According to DFT (PBEsol), the (11-20) surface of CoPt2Cu2 (R3m) (6.7 Å film) has a surface energy of 2.20 J/m2.
According to DFT-LDA, a sheet of Sc4C2F3 (P-3m1) (1 layer) has a work function of 4.23 eV.
According to DFT-LDA, Y replacing Ru in B2 AlRu (Pm-3m) (substituted fraction x = 1/16) (remark: doubtful: it includes the strain energy of another functional's geometry) has a substitution energy of 1.45 eV.
At the r2SCAN meta-GGA level, a tetragonal FeMn$_{4}$Ta$_{5}$(110) slab (P4/mmm) (8.6 Å thick film) shows a density of states within about 0.2 eV of the Fermi level of 0.677 states/eV per atom, a spin polarisation near the Fermi level of -11.45 % and a largest spin moment on one atom of 2.921 μB.
According to r2SCAN meta-GGA, a neutral Sc vacancy (next to 4 In and 8 Sc) in tetragonal GaInSc$_{6}$ (P4/mmm) (vs. pure elements, 32 atoms/cell) has a defect formation energy of 1.39 eV.
At the r2SCAN meta-GGA level, monoclinic Rb$_{5}$KBr$_{6}$ (Cm) shows an elastic Debye temperature of 139.1 K.
According to HSE06 hybrid DFT, the (10-10) surface of CsKNa2Te2 (P-3m1) (18.5 Å film) has a mean distance to the nearest neighbour of 3.249 Å, a distance between the film's outermost nuclei of 17.06 Å and a shortest distance between two atoms of 2.913 Å.
At the DFT (PBEsol) level, a slab model of the (10-10) surface of Zr$_{8}$NO$_{2}$ (roughly 12 angstroms thick, using the ordered phase's crystallographic axes) shows a lattice constant a of 5.029 Å, a lattice constant b of 6.748 Å, a mean distance to the nearest neighbour of 2.103 Å and a height between the outermost atoms of 9.886 Å.
At the DFT (PBEsol) level, rhombohedral Sn$_{2}$Pb$_{3}$Se$_{4}$Te (R3m) shows an energy of formation of -0.46 eV/atom.
According to r2SCAN+rVV10, the (101) surface of Ni3CuAl2 (P4/mmm) (8.2 Å film) has a density of states within about 0.2 eV of the Fermi level of 0.534 states/eV per atom.
According to rev-vdW-DF2, the (101) surface of Ta3WMo2 (P4/mmm) (9.1 Å film) has a density of states within about 0.2 eV of the Fermi level of 0.865 states/eV per atom.
According to r2SCAN meta-GGA, monoclinic SnMgGeO$_{3}$ (Cm) has a mean electron mass of 0.58 m_e.